Simulation summary

Q: What does r²SCAN give for an In atom (bonded to 5 O at 2.06 to 2.25 Å) in amorphous In-Ga-O with In:Ga = 2:1 (pristine, quenched model 6) (remark: such values missed their lab check, which had only other elements; a learned potential made the glass)?
A: The ¹¹⁵In NQCC (C_Q) is 174 MHz and the asymmetry η$_{Q}$ of the quadrupole coupling tensor is 0.84.

Task: estimate the HSE06 on r2SCAN geometries result for an In atom (bonded to 6 O at 2.06 to 2.50 Å) in amorphous In-Zn-O with In:Zn = 5:1 (pristine, quenched model 7) (remark: such values missed their lab check, which had only other elements; a learned potential made the glass).
Answer: ¹¹⁵In NQCC (C_Q) 294 MHz